Calculated properties

compound	symmetry	method	band gap by QSGW with the vertex [eV]	least direct gap by QSGW with the vertex [eV]	experimental value
tetragonal LiBeN	P4/nmm, #129	QSGW with the vertex	6.37	6.69	-
zinc blende ZnO	-	QSGW with the vertex	3.75	3.75	band gap 3.27 eV (zinc blende)